Computed values

Formula	Case	Method	Minimum center–ligand bond length r(Pd–Cl) [Å]	Longest Pd(center)–Cl(ligand) distance [Å]	Pd–P distance [Å]	Angle Cl-Pd-Cl [degrees]	Cl-Pd-P bond angle (min.) [degrees]	Widest angle at palladium between Pd–Cl and Pd–P bonds [degrees]
gaseous PdCl2(PMe3)⁻	doublet, anion of: dichloro(trimethylphosphine)palladium	ωB97X-D3(BJ)	2.396	2.418	2.252	161	94	105
gaseous PdCl2(PMe3)⁺	doublet, cation of: dichloro(trimethylphosphine)palladium	ωB97X-D3(BJ)	2.176	2.186	2.234	169	89	96